With LAK on r²SCAN geometries, we obtain for an In atom (bonded to 5 O; 2.74 Å from the defect) at interstitial H (charge +1; as a hydroxyl; nearest metals Zn at 2.5 Å, In at 2.7 Å, Ga at 3.2 Å, Ga at 3.4 Å and Zn at 3.5 Å) in low-density a-InGaZnO<sub>4</sub> model with ρ = 5.24 g·cm⁻³ (remark: such values missed their lab check, which had only other elements; a learned potential made the glass) a ¹¹⁵In nuclear quadrupole coupling constant (C_Q) of 291 MHz.